DFT results

| compound | space group | functional | net magnetic moment μ [Bohr magnetons per atom] |
|---|---|---|---|
| Sr2Pd7ZnP3 | No. 119 | r²SCAN | 0.00 |
| Zn3Zr2O7 | No. 36 | HSE06 | 0.00 |
| ZrAsTe | Immm | r2SCAN+D4 | 0.00 |
| Zr3Ir | No. 121 | r²SCAN | 0.06 |
| Sc3Se2S | Immm | r²SCAN | 0.00 |
| MnGaAl2 | No. 139 | r²SCAN | 0.00 |
| BaGaAlO4 | C2 | r²SCAN | 0.00 |
| Sc3Ni2 | No. 148 | r2SCAN+rVV10 | 0.00 |